crystal  space group  system  method  electronic density of states near the Fermi level (within about 0.2 eV) [states/eV per atom]
cubic AgS2(001) slab  Pa-3  film 6.1 angstroms in thickness  BEEF-vdW  0.813